With HSE06 on r2SCAN geometries, we obtain for an O atom (bonded to 1 In, 1 Ga and 2 Zn; 3.14 Å from the defect) at an O vacancy holding one H (charge -1; as H on metal; the missing O was bonded to 2 In and 1 Zn; nearest metals Zn at 1.7 Å, In at 1.7 Å, In at 2.3 Å, Zn at 3.2 Å and In at 3.3 Å) in low-density a-InGaZnO$_4$ (ρ = 5.53 g/cm³) (remark: such values missed their lab check; a learned potential made the glass; metals trap two of the electrons, and in HSE06 such forms are almost never as stable as charge +1; the sign means little, as η is near 1) a ¹⁷O quadrupole coupling C_Q (eQV_zz/h) of 4.25 MHz.
With ωB97M-V without VV10//ωB97X-D3(BJ), we obtain for gaseous Rh(iPr-amd)(CO) (name: carbonyl(N,N'-diisopropylacetamidinato)rhodium) a μ$_{tot}$ of 3.52 D.
Calculations on Sn on Si's site next to a vacancy of Si in diamond cubic Si (Fd-3m) (charge 0, spin 1, about D3d symmetry, nucleus: Si with 4 Si at 2.35 to 2.36 Å, 3.89 Å from the atom with the most spin, mean of 12 alike) with HSE06 (remark: the ground state is unsure) yield a local spin population from Voronoi analysis of 0.019 electrons, a s-projected spin magnetization within the atom's PAW sphere of 0.001 electrons, a N$_p$↑ − N$_p$↓ in the atom's PAW sphere of 0.008 electrons and a d contribution to the site's PAW-sphere spin magnetisation of 0.001 electrons.
With r2SCAN+rVV10, we obtain for a freestanding (10$\bar{1}$0)-oriented α-Al$_2$O$_3$ (corundum structure, R$\bar{3}$c) film 6 cation layers thick (indices defined for lattice constants 4.8, 4.8, 13.0 Å, nothing adsorbed) (remark: not checked against measurements) a diagonal component of the surface stress tensor along the 4.75 Å cell edge (tension positive) of 1.44 N/m, a surface stress perpendicular to the 4.75 Å cell edge (tensile positive) of 1.29 N/m and a magnitude of the surface shear stress along the 4.75 Å cell edge of 0.10 N/m.
With r2SCAN, we obtain for an In atom (neighbours O at 2.08, 2.13, 2.13, 2.15, 2.16 and 2.56 Å; nearest metal Zn at 2.99 Å; 4.53 Å from the defect) at an O vacancy holding one H (charge 0; as H on metal; the missing O was bonded to 1 In and 3 Zn; nearest metals Zn at 1.9 Å, Zn at 2.2 Å, In at 2.2 Å, Zn at 2.4 Å and Zn at 3.2 Å) in a-InGaZnO (In:Ga:Zn = 2:1:3) (remark: a learned potential made the glass; it may ionize in a larger cell; this form is never the stable one in HSE06) a s-projected atomic spin population (PAW sphere) of 0.003 electrons, a n$_p$↑ − n$_p$↓ within the atomic PAW sphere of 0.003 electrons and a l = 2 spin population in the atom's PAW augmentation sphere of 0.001 electrons.
With rev-vdW-DF2, we obtain for TiCpNCl2 adsorbed on N/Ti-terminated TiN(100) a net adsorbate charge (Bader partitioning of the electron density) of -1.15 e, a ΔΦ$_{ads}$ at an area of 1.07 nm² per adsorbate of 0.55 eV and a largest harmonic frequency of the adsorbed species of 3163 cm-1.
Calculations on Hf$_{0.5}$Zr$_{0.5}$O$_2$:Mg (Pca2₁, 9.38% cation-site substitution, 4.69% of O sites vacant for charge balance) (zero stress, single Zr$_{15}$Hf$_{14}$Mg$_3$O$_{61}$ SQS, single domain, axis 1 ∥ long axis, axis 3 ∥ P (fluorite reference)) with HSE06 (remark: not checked against measurements) yield an elastic stiffness coefficient c11 (Voigt notation) of 306 GPa, an elastic stiffness coefficient c22 (Voigt notation) of 376 GPa, an elastic stiffness coefficient c33 (Voigt notation) of 375 GPa, an elastic stiffness coefficient c23 (Voigt notation) of 119 GPa, an elastic stiffness coefficient c13 (Voigt notation) of 91 GPa and an elastic stiffness coefficient c12 (Voigt notation) of 121 GPa.
With RPBE//rev-vdW-DF2, we obtain for the dissociation of adsorbed Cu(CH$_3$NC(CH$_3$)NCH$_2$) into adsorbed Cu and adsorbed CH$_3$NC(CH$_3$)NCH$_2$ on Al-terminated θ-CuAl$_2$(001) (remark: this method puts whole depositions too far uphill; the surface itself rearranges) a Δ$_r$E for separately adsorbed species of -0.03 eV.
Calculations on Cu at the Σ7 (321) symmetric tilt boundary with a [$\bar{1}$11] tilt axis in bcc molybdenum (sitting substitutionally on Mo positions, solute excess counted as 2.69 solute atoms per nm²) with PBEsol + Landauer transport (remark: the same calculation in r2SCAN missed its lab check on pure metals' clean boundaries; may not be converged) yield an additional specific resistance due to the solute of 0.188 fΩ m², a RA of 0.927 fΩ m², a mean reflection coefficient for electrons of 53.3 % and a Landauer G/A of 0.5750 ×10¹⁵ S/m².
With ωB97M-V//ωB97X-D3(BJ), we obtain for gaseous ZrCl3I (name: trichloroiodozirconium) (remark: not checked against measurements; probably a little low, as the bonds to iodine come out too short) a vertical EA of 1.37 eV and a vertical detachment energy (VDE) of the anion of 2.31 eV.
With ωB97M-V//ωB97X-D3(BJ), we obtain for gaseous MoHF5 (name: pentafluorohydridomolybdenum) a Mo(4d) character of the attached electron's orbital at the anion's equilibrium geometry of 69 %, a F(2p) character of the attached electron's orbital at the anion's equilibrium geometry of 26 %, a contribution from outside the free atoms' occupied shells to the extra electron's orbital in the optimised anion of 6 % and an rms radius of the anion orbital holding the extra electron after geometry relaxation of 1.3 angstrom.
With PBE0-D3(BJ)//ωB97X-D3(BJ), we obtain for the removal of one chlorine atom from an isolated PtCl$_2$ molecule to leave PtCl (remark: not checked against measurements) a bond dissociation energy (BDE) at 0 K of 3.65 eV.
With LAK on r2SCAN geometries, we obtain for an In atom (bonded to 6 O; to 5 O without the defect; 3.82 Å from the defect) at an O vacancy holding one H (charge -1; as H on metal; the missing O was bonded to 1 In, 1 Ga and 1 Zn; nearest metals Zn at 1.9 Å, In at 2.2 Å, Ga at 2.4 Å, Ga at 3.0 Å and Ga at 3.4 Å) in a-InGaZnO (In:Ga:Zn = 2:1:1) (remark: such values missed their lab check, which had only other elements; a learned potential made the glass; metals trap two of the electrons, and in HSE06 such forms are almost never as stable as charge +1; includes a lasting rearrangement of the glass) a ¹¹⁵In NQCC (C_Q) of 257 MHz.
With B2GP-PLYP-D3(BJ)//ωB97X-D3(BJ), we obtain for the reaction SiH(OH)(g) + e⁻ → Si(OH)⁺(g) + H(g) + 2e⁻ (remark: not checked against measurements) a 0 K thermochemical limit for the reaction of 9.63 eV.
With r2SCAN, we obtain for a primary As recoil in cubic GaAs (F$\bar{4}$3m) (primary knock-on atom with 4 bonds to Ga, given 15.7 eV of kinetic energy along [0.17 -1 0.01], 48° from head-on with a bonded neighbor, aimed 1.6 Å wide of the Ga atom 4.4 Å ahead, one 144-atom simulation at 0 K) (remark: not checked against measurements) a highest potential energy of any trajectory frame, referenced to the ideal crystal of 12.36 eV.
Calculations on an In atom (neighbours O at 2.06, 2.13, 2.15, 2.17 and 2.20 Å; nearest metal In at 3.19 Å; 2.5 Å from the defect) at interstitial H (charge +1; as a hydroxyl; nearest metals In at 2.5 Å, In at 2.7 Å, Zn at 2.8 Å, In at 2.9 Å and In at 3.0 Å) in amorphous In-Ga-Zn oxide (In:Ga:Zn = 5:1:3) with LAK ΔSCF on r2SCAN geometries (remark: not checked against measurements; a learned potential made the glass; without the cell's charged background, about 0.2 eV higher per unit of positive charge) yield a ΔBE(In 3d) relative to the In mean in the defect-free film of 0.38 eV.
Calculations on RhCp adsorbed on Rh(111) precovered with 7.9 CO per nm² (surface cell area 1.01 nm²) with rev-vdW-DF2 yield a nearest-neighbor distance from adsorbate Rh to surface Rh of 2.53 angstrom, an intra-adsorbate Rh–C bond length of 2.19 angstrom and a longest C–C bond in the adsorbed species of 1.44 angstrom.
Calculations on the reaction Hf-N + HF → Hf-F + H-N of one molecule with one Hf-N bond in Hf$_2$Si$_2$O$_5$N$_2$ in the amorphous state (lowest value found among bonds of this type) with PBE0-D3(BJ) on r2SCAN+rVV10 geometries (remark: the same calculation in r2SCAN+rVV10 missed its lab check on reaction energies; a learned potential made the glass; the search is unsure in glasses with a metal; the attacked bond doesn't fully break) yield an E(product) − E(empty glass) − E(free molecule) of -1.95 eV.
Calculations on the reaction O-Si(OEt)3* + H2O → O-Si(OH)(OEt)2* + EtOH (co-reactant's ligand exchange; following O-H* + Si(OEt)4 → O-Si(OEt)3* + EtOH; the grafted Si is bonded to one O of the surface) on amorphous SiO2 with 4.1 OH per nm² (1.45 nm² cell) with transition-state theory on ωB97M-V//r2SCAN+rVV10 with a CCSD(T) cluster correction (remark: r2SCAN+rVV10 missed its lab check on barriers; a higher saddle may lie on the way; a lower path may exist; one patch of a glass that a learned potential made) yield a base-10 logarithm of the per-site rate (s⁻¹, per free site) of barrier crossing from the gas at 1 Torr and 100 °C of -9.5, a base-10 logarithm of the per-site rate (s⁻¹, per free site) of barrier crossing from the gas at 1 Torr and 200 °C of -7.3, a base-10 logarithm of the per-site rate (s⁻¹, per free site) of barrier crossing from the gas at 1 Torr and 300 °C of -5.8, a base-10 logarithm of the per-site rate (s⁻¹, per free site) of barrier crossing from the gas at 1 Torr and 400 °C of -4.8, a log k (base 10, s⁻¹) referenced to the adsorbed state, T = 100 °C of -4.7 and a log k (base 10, s⁻¹) referenced to the adsorbed state, T = 200 °C of -1.4.
With LC-ωPBE-D3(BJ)/SMD//B3LYP-D4 with no outer waters, we obtain for the aqueous conversion of [SnF2(OH)3(H2O)]⁻ (octahedral, singlet) to [SnF2(OH)3]⁻ (trigonal bipyramidal, singlet) (balanced by liquid water) (remark: not checked against measurements) a ΔG° at 25 °C of -3.4 kJ mol⁻¹.
With r2SCAN, we obtain for a Ga atom (neighbours O at 1.84, 1.84, 1.85 and 1.91 Å; nearest metal Ga at 3.12 Å; 4.7 Å from the defect) at an O vacancy (charge +1; the missing O was bonded to 2 Ga and 1 Zn; nearest metals Ga at 1.6 Å, Zn at 2.6 Å, Ga at 2.7 Å, Ga at 3.1 Å and Zn at 3.2 Å) in Ga-Zn-O in the amorphous phase (Ga:Zn at. ratio 1:1) (remark: a learned potential made the glass; this form is never the stable one in HSE06) a s-projected atomic spin population (PAW sphere) of 0.002 electrons, a n$_p$↑ − n$_p$↓ within the atomic PAW sphere of 0.001 electrons and a l = 2 spin population in the atom's PAW augmentation sphere of 0.001 electrons.
With scalar-relativistic MP2, we obtain for the Cl–Rb pair (neutral atoms, isolated) (lowest electronic state found, head-on collision, vs. center-of-mass energy) (remark: not checked against measurements) a r$_{min}$ at 1 eV of 1.951 angstrom, a r$_{min}$ at 3 eV of 1.866 angstrom, a r$_{min}$ at 10 eV of 1.670 angstrom, a r$_{min}$ at 30 eV of 1.387 angstrom, a r$_{min}$ at 100 eV of 1.065 angstrom and a r$_{min}$ at 300 eV of 0.789 angstrom.
Calculations on an O atom (bonded to 1 In and 2 Ga; to 2 In and 1 Ga without the defect; 1.98 Å from the defect) at an O vacancy holding one H (charge +1; as H on metal; the missing O was bonded to 1 In and 2 Ga; nearest metals Ga at 1.8 Å, Ga at 2.2 Å, In at 2.5 Å, Ga at 2.8 Å and In at 3.6 Å) in In-Ga-O in the amorphous phase (In:Ga at. ratio 1:1) with LAK on r2SCAN geometries (remark: such values missed their lab check; a learned potential made the glass) yield a ¹⁷O quadrupole coupling C_Q (eQV_zz/h) of 6.07 MHz.
With harmonic transition-state theory on optB88-vdW//rev-vdW-DF2, we obtain for SiHF_ads → SiF_ads + H_ads on silicon-terminated CoSi$_2$(111) (remark: the same calculation in rev-vdW-DF2 missed its lab check on barriers) a log10 k$_f$(200 °C) in s⁻¹ of 3.0, a log10 k$_f$(300 °C) in s⁻¹ of 4.8, a log10 k$_f$(400 °C) in s⁻¹ of 6.0 and a base-10 logarithm of the per-site reverse rate constant in s⁻¹ at 300 °C and unit coverages of 5.6.